We ran r2SCAN+rVV10 shifted to the HSE06 gap on C$_8$H$_5$BrN$_2$S in P$\bar{1}$ and found that its refractive index at long wavelengths is 1.98, its electronic permittivity is 3.93, its refractive index at 589 nm is 2.09, its birefringence at long wavelengths is 0.709, its birefringence at 589 nm is 0.885 and its Abbe number is 10.
We ran DFT-r2SCAN on LaPd$_3$Pt$_2$ in P6/mmm and found that its elastic constant (C11) is 215 GPa, its elastic constant (C12) is 128 GPa, its elastic constant (C13) is 114 GPa, its elastic constant (C33) is 288 GPa and its elastic constant (C44) is 62.6 GPa.